DFT results

orthorhombic BaIn2Te4 [Cccm]; HSE06; magnetization M 0.00 μ_B/atom
hexagonal IrAl3 [P63/mmc]; LDA; magnetization M 0.00 μ_B/atom
Mo3Ni2N [P4132]; r2SCAN; magnetization M 0.00 μ_B/atom
tetragonal ZrCo4B4 [P42/n]; r2SCAN; magnetization M 0.00 μ_B/atom
tetragonal SrIr2Sn2 [P4/nmm]; LDA; magnetization M 0.00 μ_B/atom
yavapaiite-type SrGe(PO4)2 [C2/m]; r2SCAN; magnetization M 0.00 μ_B/atom
Ti5Os [C2/m]; r2SCAN; magnetization M 0.00 μ_B/atom
tetragonal Cd5OS4 [I-4m2]; r2SCAN+rVV10; magnetization M 0.00 μ_B/atom